Computed values

formula, symmetry, case, theory, remark, result
As2TeO6, "Cmce, #64", -, r2SCAN, -, direction-averaged hole mass mh (harmonic mean) 2.464 m_0; optical transition energy (median) 8.147 eV
CdZnSnO4, Pmma, -, PBEsol, doubtful, ε(0) 14.3
TaWMo2C4, "P3m1, #156", -, r2SCAN, -, ΔEf -0.23 eV atom⁻¹
MoCo5, "Cmmm, #65", (100) in-plane biaxial strain of +3%, r2SCAN, -, longest center-to-vertex distance in the Mo coordination polyhedron 2.651 Å; εzz (z normal to the (100) plane) -3.855 %
MnRh2WO8, "Cmmm, #65", (100) in-plane biaxial strain of -3.6%, revTPSS, -, magnetic moment per atom 0.25 μB/atom
InGaNSb, "P3m1, #156", -, SCAN, -, volume per atom 21.5 Å^3/atom
Ag10AlCd, "C2/m, #12", (010) in-plane biaxial strain of -1.5%, PBEsol, -, volume per atom 16.5 Å^3/atom
Ga2Al4Sb3As3, "P3m1, #156", -, PBEsol, without LO-TO splitting, highest-frequency Γ mode without LO–TO splitting 351 cm⁻¹